DFT results

- Ge at the coincidence interface of Mo(001) with TiN(001), substituting on the most open Mo site, one solute atom per 0.79 nm², matched at 8:9 surface cells, rotated by 45°, TiN strained by -0.7% and -0.7%: r2SCAN (remark: not checked against measurements; an idealized interface, with no sites tried inside the TiN) solute segregation energy, referenced to a substitutional site in bulk Mo (negative values favour segregation) 0.78 eV
- Cu at the Mo/SiO2 coincidence phase boundary, (110) plane of Mo against the O-terminated (0001) plane of α-quartz SiO2, solute coverage 1 atom per 1.19 nm², 17:6 coincidence cell, 4.7° rotation, SiO2 strained -0.9% and -4.3%: RPBE (remark: not checked against measurements; an idealized interface, with no sites tried inside the SiO2; the partner has distorted) energy change on moving the solute from a substitutional site in bulk Mo to the most stable segregation site -1.14 eV
- Fe-doped Σ9 (114)[1-10] symmetric tilt grain boundary in bcc Mo, substitutional at the most compressed Mo site, one solute per 0.84 nm²: r2SCAN (remark: this method missed its lab check) solute segregation energy, referenced to a substitutional site in bulk Mo (negative values favour segregation) -0.80 eV
- Cu segregated to the coincidence interface between Mo(110) and Ru(0001), substituting on the most open Mo site, one solute atom per 1.05 nm², matched at 15:16 surface cells, rotated by 24.7°, Ru strained by 3% and 0.9%: r2SCAN (remark: not checked against measurements; an idealized interface, with no sites tried inside the Ru) solute segregation energy, referenced to a substitutional site in bulk Mo (negative values favour segregation) -0.52 eV
- fluorine segregated at the Mo(110)∥N-terminated wz-AlN(000-1) coincidence interface, most compressed Mo site, solute density 1/0.84 nm⁻², coincidence cell 6:5, twist 19.5°, ε(AlN) = 1.4%, -0.6%: r2SCAN (remark: not checked against measurements; an idealized interface, with no sites tried inside the AlN; the solute relaxes over 1 Å off that site) solute segregation energy, referenced to a substitutional site in bulk Mo (negative values favour segregation) -3.01 eV